Formula, System, Method, Remark, Result
interstitial H near the interface of Si3N4 with GaN of either polarity, "within amorphous Si3N4, 1.8 Å from interface 2, where it meets the (000-1) nitrogen face of GaN, attached to 1 N at charge +1 versus 1 Si at charge -1", HSE06, "one site in one model; a metastable level; the H stays a proton, with its electrons on the stack's own atoms; its depth differs with its charge; this method missed its lab check", "0/-1 trap level above the GaN valence band edge 2.94 eV; CTL (0/-1) depth below the GaN CBM 0.27 eV; (0/-1) charge transition level above the a-Si3N4 VBM 2.60 eV; EC − Et (0/-1, a-Si3N4) 1.84 eV"
an N vacancy near the interface of SiO2 on GaN(1-100), "1.8 Å into the GaN from interface 2, at a site bonded to 4 Ga", TASK, one site in one model; one charge is only metastable; the defect moves or rebonds away from this site; a charge may be bound only by the small cell; the same calculation in HSE06 missed its lab check, +3/+2 trap level above the GaN valence band edge -1.38 eV
Ga vacancy near the interface of Al2O3 on GaN(0001), "3.4 Å inside GaN from its Ga-polar (0001) interface with Al2O3 (interface 1), bonded to 4 N", TASK, one site in one model; the defect moves or rebonds away from this site; includes a wider rearrangement of the stack; not converged with the cell's size; the same calculation in HSE06 missed its lab check, +3/+2 trap level above the GaN valence band edge 0.94 eV; +2/-3 trap level above the GaN valence band edge 1.29 eV
near-interface V_N in a pseudomorphic Al0.25Ga0.75N/GaN(0001) heterostructure, "1.6 Å into the Al0.25Ga0.75N from interface 2, the N face, (000-1), of GaN against Al0.25Ga0.75N, at a site bonded to 1 Al + 3 Ga", TASK, one site in one model; the same calculation in HSE06 missed its lab check, +1/0 trap level above the GaN valence band edge 2.72 eV; 0/-1 trap level above the GaN valence band edge 2.88 eV